Calculated properties

ordered Ba1.5Sr0.5GeO4 [Amm2] by PBEsol => harmonic mean of the directional hole effective masses 1.728 m_e
C16H11N3 [P-1], at 3 GPa by HSE06+D3 => lattice constant a 8.122 Å, length of lattice vector b 8.199 Å, lattice constant c 8.518 Å, theoretical density 1.625 g/cc, average nearest-neighbour interatomic distance 1.156 Å, minimum distance from H to its nearest neighbors 1.075 Å